{"compound": "[Ti(H2O)6]3+ (solvent: water)", "system": "octahedral, doublet", "method": "B3LYP-D4/C-PCM with no outer waters", "r_min(Ti–O_water) [Å]": 2.049, "longest Ti–OH2 bond length [Å]": 2.061}
{"compound": "aqueous [Ti(H2O)7] complex with a net charge of +4", "system": "capped trigonal prismatic, singlet", "method": "B3LYP-D4/C-PCM with no outer waters", "r_min(Ti–O_water) [Å]": 1.991, "longest Ti–OH2 bond length [Å]": 2.070}